Computed values

Within HSE06 on r2SCAN geometries, an O atom (bonded to 2 In, 1 Ga and 1 Zn; 3.87 Å from the defect) at an O vacancy holding one H (charge -1; as H on metal; the missing O was bonded to 1 In, 1 Ga and 1 Zn; nearest metals Zn at 1.7 Å, Ga at 1.7 Å, In at 2.3 Å, In at 2.8 Å and Zn at 3.2 Å) in amorphous In-Ga-Zn-O (In:Ga:Zn = 2:1:3) (remark: such values missed their lab check; a learned potential made the glass; it may ionize in a larger cell; metals trap two of the electrons, and in HSE06 such forms are almost never as stable as charge +1; the sign means little, as η is near 1) is found to have a ¹⁷O NMR quadrupolar coupling parameter C_Q of -4.04 MHz.
Se on a lattice site neighboring interstitial Ni (Se_{Si}–Ni_{i}) in Si (elemental silicon) (charge +2, atom: Si with 3 Si at 2.35 Å and 1 Se at 2.49 Å, 2.5 Å from the defect) was studied in r2SCAN ΔSCF (remark: such values missed their lab check; one k-point can split like atoms by about 0.3 eV; the frozen core may make Si's shifts 10 to 20% too large; less sure, as charge may have moved towards the hole), where its Si 2p core-level binding energy shift from the defect-free crystal equals 1.31 eV and its ΔEB(Si 2p) due to final-state effects (vs. the pristine host) equals -0.12 eV.
Within PBEsol ΔSCF on r2SCAN+rVV10 geometries, a C atom (bonded to H and 2 C, and to Si of the surface) of intact adsorbed RuCp2 on bare Si0.5Ge0.5(100), with buckled dimers (p(2×2)) (coverage 0.82 per nm²) (remark: not checked against measurements; one random arrangement of the alloy; partly dissociated, with a bond stretched by over 18%) is found to have a core-level C 1s binding-energy shift (relative to C bonded to H, 2 C and Ru in gaseous RuCp2) of -0.91 eV.
The reaction O-H* + GeCl4 → O-GeCl3* + HCl (first ligand exchange) on hydroxylated m-HfO2(-111) with 2.3 terminal and 2.3 bridging OH per nm² (calculated in a cell of 1.31 square nanometers) was studied in RPBE//r2SCAN+rVV10 (remark: not checked against measurements), where its initial-state adsorption energy ΔE_ads (negative if energetically favourable) equals 0.50 eV and its ΔE from infinitely separated reactants to infinitely separated products for the best of the sites tested equals 0.45 eV.
Within r2SCAN+rVV10, interstitial Mg (Mg_{i}) in CdTe (cadmium(II) telluride) is found to have a magnesium Bader net charge at a total defect charge of +2 of 1.62 e.
Within harmonic transition-state theory on rev-vdW-DF2, the reaction Al(CH3CH(CH2)CH3)3* + CuCl* → Al(CH3CH(CH2)CH3)3Cl* + Cu* on Al/Cu-terminated θ-CuAl2(101) (remark: this method missed its lab check on barriers; only an estimate, as no saddle converged) is found to have a log10 of the site-normalized forward rate constant in s⁻¹ at unit coverages, 200 °C of 6.3, a log10 of the site-normalized forward rate constant in s⁻¹ at unit coverages, 300 °C of 7.3, a log10 of the site-normalized forward rate constant in s⁻¹ at unit coverages, 400 °C of 8.0 and a log10(k_rev/s⁻¹) at 300 °C, per site at unit coverages of 8.4.
Within rev-vdW-DF2 on r2SCAN+rVV10 geometries, the reaction Ga-O + HF → Ga-F + H-O of one molecule with one Ga-O bond in amorphous phase of Ga2O3 (on average for 3 bonds taken as representative) (remark: the same calculation in r2SCAN+rVV10 missed its lab check on reaction energies; a learned potential made the glass; the search is unsure in glasses with a metal; many such bonds gave no path; at some sites the attacked bond doesn't fully break; at some sites it includes a lasting rearrangement of the glass) is found to have a reaction energy ΔE referenced to the isolated molecule and the bare glass, negative if favorable of -0.17 eV.
the gas-phase protolysis ScCp2Cl + N2H4 → Sc(NH2NH)CpCl + CpH was studied in transition-state theory with Eckart tunneling on ωB97M-V//ωB97X-D3(BJ) (remark: this method missed its lab check on rates), where its log10 per-collision reaction probability (HPL, 100 °C) equals -13.5, its log10 per-collision reaction probability (HPL, 200 °C) equals -11.9, its log10 per-collision reaction probability (HPL, 300 °C) equals -10.8 and its log10 per-collision reaction probability (HPL, 400 °C) equals -10.0.